Computed values

HSE06 predicts that the (10-10) surface of hafnium gallium nitride Hf2GaN (P6_3/mmc) (8.3 Å film) has a calculated band gap Eg of 0.00 eV.
PBEsol gives BiOS2Sb (Cm) a calculated band gap Eg of 1.01 eV.
PBEsol gives a neutral Cr vacancy (VCr) (site 1 of 2) in chromium manganese silicide Cr5MnSi2 (P-4m2) (32-atom cell) a mean density of states in a window of roughly ±0.4 eV centred on EF of 0.769 states/eV per atom, a DOS spin polarization near EF of -0.25 %, a total spin magnetic moment of the cell of 0.348 μ_B and a largest single-site spin moment (m_max) of 0.189 μ_B.
r²SCAN predicts that the Mg-Pt-Pd-Ag compound Mg4Pt2PdAg (R-3m) has a mean density of states in a window of roughly ±0.2 eV centred on EF of 0.313 states/eV per atom.
PBEsol predicts that substitutional Co on the Pt site (CoPt) in Mg-Sc-Pt compound Mg2Sc3Pt3 (P6_3/mcm) (1 in 12) has a mean density of states in a window of roughly ±0.4 eV centred on EF of 0.711 states/eV per atom.
PBEsol predicts that substitutional Cd on the Ag site (CdAg) in chalcopyrite AgAlTe2 (1 in 8) has a substitutional energy of 0.81 eV.
r²SCAN predicts that the (11-20) surface of Ba-Rh-In compound BaRh2In (R-3m) (9.2 Å film) has a mean density of states in a window of roughly ±0.2 eV centred on EF of 0.592 states/eV per atom.
BEEF-vdW gives the (110) surface of Ti-Ru-Au compound Ti2RuAu (P4/mmm) (4.3 Å film) a calculated band gap Eg of 0.00 eV.
r2SCAN0 gives CdGeIn2Se4 (I-42m) an average volume per atom of 27.2 Å³/atom.
HSE06 gives Y3Pt2AgIn3 (P31m) a mean density of states in a window of roughly ±0.4 eV centred on EF of 0.400 states/eV per atom.
HSE06 gives the (010) surface of GeHfO8Ti2 (Immm) (9.7 Å film) a γ_surf of 1.08 J/m^2.
r2SCAN+rVV10 predicts that a freestanding sheet of PtSSe (P-3m1) (4 layers) has an ionization energy of 5.79 eV.
r2SCAN+SOC gives the (001) surface of Ca-In-Ir-Sn compound CaIn2Ir4Sn4 (I-42m) (4.8 Å film) a mean density of states in a window of roughly ±0.2 eV centred on EF of 0.758 states/eV per atom.
PBEsol gives substitutional Ta on the Nb site (TaNb) (site 2 of 2) in calcium niobium oxide Ca2Nb3O8 (C2/m) (1 in 6) a substitutional energy of -0.29 eV.
BEEF-vdW predicts that a neutral Ge-on-W antisite (next to 3 Ge and 7 Si) in W3Mo2GeSi9 (Fmm2) (45-atom cell) has a mean density of states in a window of roughly ±0.4 eV centred on EF of 0.207 states/eV per atom.
HSE06 predicts that substitutional Ni on the Cd site (NiCd) in NaCl-type CdSe (1 in 16) (remark: doubtful: the average over energy may be far from the value at the Fermi level itself, and can even change the other way) has a mean density of states in a window of roughly ±0.4 eV centred on EF of 0.078 states/eV per atom.